| compound | space group | functional | remark | mixing energy relative to Rb$_4$AuBr$_2$Cl and K$_4$AuBr$_2$Cl in the P2/m structure [meV per atom] |
|---|---|---|---|---|
| AuBr₂ClKRb₃ | Pm | rVV10 | doubtful: it includes the strain energy of another functional's geometry | 4.301 |